## ZnTe:In (F-43m, [In] = 1.1×10²¹ cm⁻³, 6.25% of the Zn sublattice), neutral dopants in a periodic supercell, lattice constants fixed at the undoped r2SCAN+rVV10 values, without SOC
DFT (r2SCAN) results
remark: not checked against measurements; its carriers are neither clearly free nor bound; the conduction band edge is ill-defined
shift of the lowest majority-spin component of the split CBM relative to the undoped CBM: -0.423 eV
spectral weight of the lowest majority-spin level of the split conduction band minimum: 47 %
shift ΔE of the second-lowest CBM-derived majority-spin level upon doping: 0.147 eV
spectral weight of the second-lowest level into which the conduction band edge splits, majority spin: 51 %

## rutile TiO2 with 2 La for Ti and 2 interstitial Li in 8 formula units, lowest arrangement found, stress-free, space group P1, the ideal rutile cell's axes a ≤ b
r2SCAN+rVV10 results
remark: not checked against measurements; the rutile cell is partly reconstructed; another form of the cell is lower in this method
unit-cell edge length a: 5.068 angstrom
unit-cell dimension b: 5.093 angstrom
c-axis lattice constant: 3.232 angstrom
formula unit volume V$_{fu}$: 39.96 Å3
largest deviation of α, β or γ from 90°: 11.8 °